Simulation summary

| formula | system | method | remark | substrate work function before coating [eV] |
|---|---|---|---|---|
| clean iridium (111) surface | ordered monolayer of the phosphonic acid C10H6F17O3P (R-PO(OH)2 → RPO3H* + ½ H2, R = 1H,1H,2H,2H-perfluorodecyl), packing density 3.14 molecules/nm², 2 per supercell | optB88-vdW on rev-vdW-DF2 geometries | not checked against measurements; noisy by about 0.05 eV | 5.78 |
| clean platinum (111) surface | ordered monolayer of the carboxylic acid C12H22O2 (R-COOH → RCOO* + ½ H2, R = undec-10-enyl), packing density 4.28 molecules/nm², 2 per supercell | optB88-vdW on rev-vdW-DF2 geometries | not checked against measurements; noisy by about 0.05 eV | 6.00 |
| clean aluminum (111) surface | ordered monolayer of the carboxylic acid C7HF5O2 (R-COOH → RCOO* + ½ H2, R = pentafluorophenyl), packing density 2.9 molecules/nm², 1 per supercell | r²SCAN+rVV10 on rev-vdW-DF2 geometries | not checked against measurements | 4.14 |
| clean rhodium (111) surface | ordered monolayer of the carboxylic acid C12H24O3 (R-COOH → RCOO* + ½ H2, R = 11-hydroxyundecyl), packing density 5.36 molecules/nm², 1 per supercell | optB88-vdW on rev-vdW-DF2 geometries | not checked against measurements; noisy by about 0.05 eV | 5.47 |